Calculated properties

r2SCAN+rVV10 predicts that iridium (111) surface, bare before adsorption, with 5.2 × 10¹⁴ H atoms/cm² adsorbed (0.76 nm² supercell) (remark: from a provisional projection) has a mean ICOHP per H-Ir bond, added H with 1 Ir neighbors of -3.77 eV and an avg. H-Ir bond order from ICOBI, added H on 1 Ir of 0.63.